DFT results

Within HSE06 hybrid DFT, C₆H₁₄ClNO₆ (space group P2₁) is found to have a calculated minimum direct energy gap of 7.29 eV and a calculated band gap including spin-orbit coupling of 7.21 eV.
Ga₃Pd₄ScLa₂ (space group P-4m2) was studied in r2SCAN meta-GGA, where its worst-axis resistivity scaling figure of merit ρ0 × λ equals 68.3 ×10⁻¹⁶ Ω m².
PtLaCaGe₂ (space group C2/m) was studied in r2SCAN meta-GGA, where its total DOS at the Fermi energy calculated with SOC equals 0.43 per eV per atom.
Within r2SCAN meta-GGA, Ga₄Cu₄Hf₃ (space group Immm) is found to have a real part of the dielectric constant at a wavelength of 633 nm of 2.2 and an ε″(633 nm) of 20.
Within r2SCAN+U, NpPbNa₂I₈ (space group P2/m) is found to have an average Bader volume of Na of 10.7 Å3, an average Bader volume of Pb of 27.6 Å3, an average Bader volume of Np of 21.5 Å3 and an average Bader volume of I of 54.8 Å3.
PuMg₄N₅ (space group I4/m) was studied in r2SCAN meta-GGA, where its modulus of the Pu atomic spin moment with SO coupling equals 1.14 μ_B.
Ag2PdO2 (space group Immm) was studied in r2SCAN meta-GGA, where its bulk elastic modulus equals 106 GPa.
TiSc₃Li₃Se₈ (space group R-3m) was studied in r2SCAN meta-GGA, where its zz component of the Li electric-field-gradient tensor in its principal axis system equals 0.006 ×10²¹ V/m², its (Vxx − Vyy)/Vzz at the Li site equals 0.81, its Li quadrupolar coupling magnitude equals 0.0062 MHz, its highest NQR transition frequency for Li equals 0.0034 MHz, its zz component of the Sc electric-field-gradient tensor in its principal axis system equals -0.33 ×10²¹ V/m² and its (Vxx − Vyy)/Vzz at the Sc site equals 0.15.